Calculated properties

Compound; Space group; Case; Theory; Cell volume per atom [Å^3/atom]
hexagonal Mg4Ti3VN8; P63/mmc; -; r2SCAN; 9.6
rhombohedral Co2InAlO6; R3; non-spin-polarized; r2SCAN+U; 10.4
monoclinic Li3Y2InF12; P2/c; -; r2SCAN; 11.6
orthorhombic Ag2InAlO4; Pnnm; -; r2SCAN; 12.7
orthorhombic Mo3N4; Pbcn; -; r2SCAN+rVV10; 10.8
La3Rh3Sb4; I-43d; -; r2SCAN; 24.7
tetragonal Zn6Mn2As2Te5; I-4m2; -; r2SCAN+rVV10; 25.3
orthorhombic Cr2Ga3Si; Aem2; -; r2SCAN; 15.1
orthorhombic Tl2PdTe2; Immm; -; r2SCAN+rVV10; 29.9
monoclinic ZnBe2Te3; Cc; -; r2SCAN+rVV10; 24.1
monoclinic SrGaS3; C2; -; r2SCAN; 23.9
orthorhombic AlW3N5; Pmn21; -; r2SCAN; 10.2